Calculated properties

CdI2-type HfSe2 (-1.5% equibiaxial strain in (0001)) was studied in PET-OMat-S+D3(BJ) (machine-learned potential), where its ΔE vs. the undeformed cell equals 4.870 meV per atom and its average in-plane stress (tensile positive) equals -2.115 GPa.
Within PBE, ordered Zr0.5Hf0.5N (P-6m2, hexagonal) is found to have a V/N of 11.9 A^3/atom.
MnCuSbO4 (Pnma, orthorhombic) was studied in r²SCAN, where its net magnetization equals 0.74 μ_B/atom.
Within PBEsol, Y6AlGaC2 (Fm-3m) is found to have a GH of 66.31 GPa, an E_Hill of 157.2 GPa, an elastic stiffness coefficient c11 of 183.0 GPa, an elastic stiffness coefficient c12 of 33.41 GPa, an elastic stiffness coefficient c44 of 61.18 GPa and a polycrystalline Poisson's ratio ν (Hill average) of 0.185.
Within PBE, Li6CoCl8 (lithium cobalt chloride) (Fm-3m, cubic) is found to have a calculated electronic band gap of 0.00 eV.
SnC2O6 (C222) was studied in PBEsol0, where its calculated lowest direct bandgap equals 4.722 eV.
Within PBEsol, TiO2 (titanium oxide) (P3121, trigonal) (uniaxial strain ε = -0.8% along [1-100]) is found to have an average lateral strain of 0.294 %.
Within PBEsol, Gd2GaAlO6 (gadolinium gallium aluminum oxide) (Cm, monoclinic) is found to have a net magnetization of 1.40 μ_B/atom.
Fe3NiB4 (iron nickel boride) (Pmn21, orthorhombic) (+2.25% equibiaxial strain in (100)) was studied in PBE, where its calculated electronic band gap equals 0.00 eV.
Within PBEsol, VFeO3 (R32) is found to have an E_f of -1.78 eV per atom.
AlSb (aluminum antimonide) (F-43m, cubic) (+3% equibiaxial strain in (111)) was studied in PBEsol (remark: doubtful), where its mean high-frequency relative permittivity equals 12.75. Measurements on unstrained AlSb (cubic, F-43m) find an electronic permittivity of 10.2.
SnGe7Se5Te3 (Pm, monoclinic) (+3% equibiaxial strain in (001)) was studied in LDA, where its calculated electronic band gap equals 0.58 eV.
ordered Ta0.5Nb0.5N (Ama2, orthorhombic) (-1.6% equibiaxial strain in (100)) was studied in MACE-MPA-0 (machine-learned potential), where its V/N equals 10.7 A^3/atom.
Within PBE, Ni4B3 (nickel boride) (C2/c, monoclinic) (-2% equibiaxial strain in (100)) is found to have a first-shell B bond distance (max.) of 2.153 angstrom and an out-of-plane strain normal to (100) of 1.564 %.
Bi2TiAlO6 (bismuth titanium aluminum oxide) (I4/m, tetragonal) (under 3 GPa pressure) was studied in LDA, where its ΔV/V0 equals -1.373 %.
GaGe2SbTe5 (P3m1, trigonal) (-0.75% equibiaxial strain in (0001)) was studied in rVV10, where its calculated electronic band gap equals 0.00 eV.
InAl2P3 (Cmc21) (-0.75% biaxial strain in the (001) plane) was studied in GFN1-xTB (tight binding), where its V/N equals 22.7 A^3/atom.
Within PW91, tetragonal Ru2Ge3 is found to have an orientationally averaged effective hole mass (harmonic average) of 0.284 m0.
Within PBE, Au4In7Sb (gold indium antimonide) (R3m, rhombohedral) is found to have an electronic DOS in a window of about ±0.4 eV centered on the Fermi energy of 0.364 states/eV per atom.
Ti3VO8 (Immm) was studied in PBE, where its V/N equals 10.5 A^3/atom.
Within PBEsol, NbO2 (P42/mnm) (on the lattice of VO2) is found to have a mean nearest-neighbour distance of 1.870 angstrom and a mean bond length between the Nb site and its 6 nearest neighbours of 1.917 angstrom.
Within SevenNet-l3i5 (machine-learned potential), Pb2ScSbO6 (I4/mmm, tetragonal) is found to have a V/N of 13.7 A^3/atom.
ZnCuIn4O8 (zinc copper indium oxide) (F-43m, cubic) was studied in PBE, where its crystal density equals 6.462 g cm⁻³, its mean nearest-neighbour distance equals 2.095 angstrom, its lattice parameter a equals 9.029 angstrom and its mean bond length between the Cu site and its 4 nearest neighbours equals 2.050 angstrom.
Within PBE, the Sc-Ni-Ga compound Sc6Ni7Ga16 (Fm-3m, cubic) is found to have a V/N of 15.4 A^3/atom.
HfZnO3 (hafnium zinc oxide) (R32, rhombohedral) (uniaxial strain ε = +1.5% along [0001]) was studied in PBEsol, where its average electron effective mass equals 0.36 m0.
Within LDA, cristobalite-like GeSe2 (I-42d) (remark: doubtful: it includes the strain energy of another functional's geometry) is found to have an E_f of -0.19 eV per atom. Measurements on GeSe2 (phase not stated) find a formation enthalpy of -93.2 kJ/mol (298.15 K).
Within revPBE+D3(BJ), 2H-SnS2 (P-3m1) (-2.4% biaxial strain in the (0001) plane) is found to have a V/N of 20.9 A^3/atom.
Within r²SCAN, the Li-Pb compound Li3Pb (Fm-3m, cubic) is found to have an electronic DOS in a window of about ±0.2 eV centered on the Fermi energy of 0.311 states/eV per atom, an average Fermi velocity of 8.625 10⁵ m/s, a GH of 18.08 GPa, an E_Hill of 44.30 GPa, an elastic stiffness coefficient c11 of 36.22 GPa and an elastic stiffness coefficient c12 of 22.17 GPa.
Within HSE06@PBE, ordered W0.5Mo0.5Te2 (Cm, monoclinic) (under 2 GPa pressure) is found to have a calculated lowest direct bandgap of 1.356 eV.
Within PET-OMAD-S (machine-learned potential), Y3TlZnP4 (yttrium thallium zinc phosphide) (P-43m, cubic) is found to have a V/N of 29.0 A^3/atom.
PbHf2SiO8 (Pm) (on the lattice of TiHf2SiO8) was studied in PBEsol, where its orientationally averaged effective hole mass (harmonic average) equals 2.626 m0.
Ba3GeSe4 (Pm-3m, cubic) (in the unit cell of Ba3GeS4) was studied in PBEsol, where its lowest Γ-point phonon frequency excluding acoustic modes (imaginary reported as negative) equals -148.6 1/cm.